Simulation summary

| Crystal | Space group | Theory | Remark | Energy to give off solid S [eV per S atom] |
|---|---|---|---|---|
| Sb2Si3S6 | P-1 | r²SCAN+rVV10 | the crystal is unstable | 1.07 |